Simulation summary

Q: What does r2SCAN give for Ba$_{3}$Ru$_{2}$O$_{7}$ [I4/mmm]?
A: The ΔH$_{f}$ is -2.19 eV/atom.

Q: What does HSE06 give for Sn$_{2}$GeSi [Ama2] (remark: doubtful: it includes the strain energy of another functional's geometry)?
A: The ΔH$_{f}$ is 0.15 eV/atom.

Task: estimate the HSE06 result for KRbGeI$_{4}$ [Cmcm].
Answer: ΔH$_{f}$ -1.11 eV/atom

Task: estimate the SevenNet-l3i5 (machine-learned potential) result for Cs$_{2}$HgF$_{4}$ [I4/mmm].
Answer: ΔH$_{f}$ -2.25 eV/atom

Task: estimate the SevenNet-0 (machine-learned potential) result for MgRuIn$_{2}$ [Cmcm].
Answer: ΔH$_{f}$ -0.12 eV/atom

Task: estimate the PBEsol result for α-BiBO.
Answer: ΔH$_{f}$ -2.23 eV/atom

Task: estimate the PBEsol result for TiTa$_{2}$Nb$_{2}$ [C2/m].
Answer: ΔH$_{f}$ 0.02 eV/atom

Task: estimate the LDA result for Rh$_{4}$NiZn [C2/m] (remark: doubtful: it includes the strain energy of another functional's geometry).
Answer: ΔH$_{f}$ -0.03 eV/atom

Q: What does HSE06 give for Ga7P3As2Sb2 [Cm] (remark: doubtful: it includes the strain energy of another functional's geometry)?
A: The ΔH$_{f}$ is -0.38 eV/atom.

Q: What does PBEsol give for Mg$_{4}$Ag$_{4}$BiSb$_{3}$ [I4mm]?
A: The ΔH$_{f}$ is -0.20 eV/atom.

Task: estimate the r2SCAN+rVV10 result for cementite (Fe3C) [Pnma].
Answer: ΔH$_{f}$ 0.12 eV/atom
When it is measured, the formation enthalpy is 5.98 kcal/mol (orthorhombic, 298 K).

Task: estimate the PBEsol result for Ge$_{7}$C [Pmm2].
Answer: ΔH$_{f}$ 0.26 eV/atom

Task: estimate the PBEsol result for InGa$_{3}$BP$_{5}$ [R3m].
Answer: ΔH$_{f}$ -0.18 eV/atom

Q: What does HSE06+D3(BJ) give for a free-standing 2D crystal of NbMoS$_{4}$ [Pmmn] (1 ML) (remark: doubtful: it includes the strain energy of another functional's geometry)?
A: The ΔH$_{f}$ is -0.99 eV/atom.

Task: estimate the r2SCAN result for YRh$_{2}$As$_{2}$ [P4/nmm].
Answer: ΔH$_{f}$ -0.97 eV/atom

Task: estimate the r2SCAN+rVV10 result for Cd$_{2}$Sn$_{4}$SeS$_{5}$ [Amm2].
Answer: ΔH$_{f}$ -0.54 eV/atom